First-principles data

| formula | symmetry | system | method | remark | result |
|---|---|---|---|---|---|
| Sc6Bi3TeS2 | C2/m | - | DFT (PBEsol) | - | bulk modulus 77 GPa |
| TaMoN | P4/nmm | - | AM05 | - | density of states within about 0.4 eV of the Fermi level 0.287 states/eV per atom |
| TaMo2ReSe8 | Pmm2 | - | r2SCAN meta-GGA | - | density of states within about 0.4 eV of the Fermi level 0.388 states/eV per atom; spin polarisation near the Fermi level 5.16 %; largest spin moment on one atom 0.315 μB |
| RuIr8 | I4/mmm | (110) surface plane, 11.5-Å-thick slab | r2SCAN meta-GGA | - | density of states within about 0.2 eV of the Fermi level 0.955 states/eV per atom |
| AgGa3As2Se2 | P-4m2 | indium substituting for gallium (In_Ga) (next to 2 As and 2 Se), 1 of 12 replaced | BLYP | doubtful: it includes the strain energy of another functional's geometry | substitution energy 0.1 eV |
| TiSi2C3 | P3m1 | - | PET-MAD-S 1.6+D3(BJ) (machine-learned potential) | without LO-TO splitting | highest zone-center phonon frequency 857 cm-1 |
| La3Ir3Ga2 | P2_1/m | - | DFT (PBEsol) | - | density of states within about 0.4 eV of the Fermi level 0.654 states/eV per atom |
| Al3As2Sb | Pmn2_1 | (100) surface plane, 12.4-Å-thick slab | DFT (PBEsol) | - | electron affinity 4.4 eV |
| Ga8Al3 | C2/m | (100) surface plane, 12.8-Å-thick slab | HSE06 hybrid DFT | - | work function 4.3 eV |
| Zr2S3 | R-3 | (11-20) surface plane, 9.2-Å-thick slab | r2SCAN meta-GGA | - | density of states within about 0.2 eV of the Fermi level 0.382 states/eV per atom |
| HgZn4Se3STe | Pm | - | Stillinger-Weber (force field) | - | volume 24 Å³/atom |
| Rb4K4Ag4AsP3 | Cm | - | r2SCAN meta-GGA | - | energy of mixing from RbKAgP and RbKAgAs in the P21/m structure 0.559 meV/atom |
| Ni2TlSe2 | I4/mmm | (101) surface plane, 11.0-Å-thick slab | DFT (PBEsol) | - | mean distance to the nearest neighbour 2.417 Å; distance between the film's outermost nuclei 10.36 Å; shortest distance between two atoms 2.216 Å |
| Cs3Ag3AsP | R3m | - | DFT (PBEsol) | - | calculated band gap 1.4 eV |
| VNiGe | Pnma | (001) surface plane, 10.5-Å-thick slab | HSE06 hybrid DFT | - | calculated band gap 0.0 eV |
| Hf2Ge | I4/mcm | scandium substituting for hafnium (Sc_Hf), 1 of 16 replaced | MS-B86bl | doubtful: it includes the strain energy of another functional's geometry | substitution energy 0.3 eV |